Calculated properties

alpha-Sn (Fd-3m), Cr substitutional, substituted fraction x = 1/32
functional: HISS
remark: doubtful
spin polarisation near the Fermi level: 36.56 %
net spin moment of the cell: 2.759 μB

Sn3IrLa (I4mm), (100)-oriented surface, slab thickness = 7.1 Å
functional: optPBE-vdW
work function: 4.23 eV